Computed values

Crystal, System, Method, Remark, IR intensity per cell from the dynamic dipole normal to the surface [km/mol]
α-cristobalite SiO2(101) with 4.9 single silanols per nm², "band of the Si-O stretch of OH bonded to Si and Sn (one mode per cell) at the reacting site after the step Sn-O-H* + HfCl4 → Sn-O-HfCl3* + HCl (earlier: SnCl4 binds at O-H and loses Cl as HCl, then H2O replaces the grafted group's Cl with OH, releasing HCl (three times)), 1.6 nm² cell", PBEsol, "not checked against measurements; the product may have lower forms; less sure, as it couples to atoms that were held", 11
otherwise bare Si(001)(2×1) capped by a single Ge layer, "band of the bend of GeH bonded to Ge and two Si (2 modes per cell) at the reacting site after the step SiH2* → SiH* + H* (bridging neighbouring atoms of two dimers in one row (Ge and Ge)), cell covering 2.4 square nanometres", r2SCAN+rVV10, not checked against measurements; the product may have lower forms, 0.0
bare molybdenum (110) substrate, "band of the rock of CH3 bonded to C (mixed with the bend of CH bonded to two C and N; the 4th highest in wavenumber of 8 such; 2 modes per cell) at the reacting site after the step SiH3(NiPr2) → SiH3* + NiPr2*, cell covering 1.1 square nanometres", r2SCAN+rVV10, not checked against measurements; the product may have lower forms, 0.3
(0001)-oriented β-Si₃N₄ with 6.0 NH₂ and 6.0 NH surface species per nm², "band of the wag of NH2 bonded to Hf and Si (one mode per cell) at the reacting site after the step N-H* + Hf(NEtMe)4 → N-Hf(NEtMe)3* + HNEtMe, cell covering 1.5 square nanometres", rev-vdW-DF2, not checked against measurements; the product may have lower forms, 22
hydroxylated α-Al₂O₃(0001) with a bridging OH density of 15.3 nm⁻², "band of the bend of CH bonded to two C and Ru (mixed with the C-C stretch of CH bonded to two C and Ru; the 3rd highest in wavenumber of 5 such; 3 modes per cell) at the reacting site after the step O-H* + Ru(EtCp)2 → O-Ru(EtCp)* + EtCpH, cell covering 1.4 square nanometres", PBEsol, not checked against measurements; the product may have lower forms, 1.0
"Ir(111), with a quarter layer of O in fcc hollows (2×2)", "band of the bend of CH bonded to two C and Ru (mixed with the skeletal bend at CH bonded to two C and Ru; the 6th highest in wavenumber of 7 such; 11 modes per cell) at the reacting site after the step RuCp2 → C10H9Ru* + H* (RuCp2 dissociates at a C-H bond of a ring), cell covering 1.0 square nanometres", r2SCAN+rVV10, not checked against measurements; the product may have lower forms, 12
"hydroxylated monoclinic HfO2(-111), with 2.3 terminal OH and 2.3 bridging OH per nm²", "band of the antisymmetric deformation of CH3 bonded to Al (2 modes per cell) at the reacting site after the step O-H* + AlMe3 → O-AlMe2* + CH4, 1.3 nm² cell", PBEsol, not checked against measurements; the product may have lower forms, 0.5
amorphous InGaZnO₄ slab bearing 6.9 OH per square nanometer of surface, "band of the O-H stretch of OH bonded to Ga (one mode per cell) at the reacting site before the step O-H* + AlMe3 → O-AlMe2* + CH4, cell covering 1.2 square nanometres", rev-vdW-DF2, "not checked against measurements; one small patch, and a learned potential made the glass", 4.4
bare ruthenium (0001) substrate, "band of the antisymmetric C-H stretch of CH3 bonded to three Ru (2 modes per cell) at the reacting site after the step InMe3 → InMe2* + Me*, cell covering 1.0 square nanometres", r2SCAN+rVV10, not checked against measurements; the product may have lower forms, 0.1
"zinc-blende ZnS(110) with 1 ML of H₂S (one per surface Zn), one-third dissociated into SH and H", "band of the symmetric Si-C stretch of CH3 bonded to Si (one mode per cell) at the reacting site after the step S-H* + SiMe3(NMe2) → S-SiMe3* + HNMe2, cell covering 1.2 square nanometres", rev-vdW-DF2, not checked against measurements; the product may have lower forms, 7.1